{"compound": "FeSbO4", "space_group": "Cmmm", "method": "r2SCAN+U", "remark": "with a gain too small to trust", "twist of the spin spiral [° per nm]": 221, "period of the spin spiral [Å]": 16, "angle from collinear of the spiral's nearest spins that turn [°]": 74}
{"compound": "hexagonal Nb3BiS6", "space_group": "P6_322, no. 182", "method": "DFT (r2SCAN)", "volume [Å³/atom]": 20.9}
{"compound": "LaAlO", "space_group": "P4/nmm", "method": "DFT (r2SCAN)", "calculated band gap [eV]": 0.00}
{"compound": "cubic BiSn3Hg4Ra8", "space_group": "Pm-3m, no. 221", "method": "DFT (r2SCAN)", "logarithmic mean energy of the phonons that couple in r2SCAN [meV]": 5.3, "product of λ and the phonons' mean square energy in r2SCAN [meV²]": 11}
{"compound": "SrMn(CO3)2", "space_group": "R32", "method": "r2SCAN+U", "formation energy [eV/atom]": -2.17}
{"compound": "tetragonal AlAgGe2As4", "space_group": "I-4, no. 82", "method": "DFT (r2SCAN)", "bulk modulus [GPa]": 68}
{"compound": "MnBeB3", "space_group": "Pmn21", "method": "DFT (r2SCAN)", "formation energy [eV/atom]": -0.15}
{"compound": "tetragonal Ga2Se5", "space_group": "I4/m, no. 87", "method": "HSE06, on the structure from r2SCANh", "electronic permittivity in HSE06": 8.84}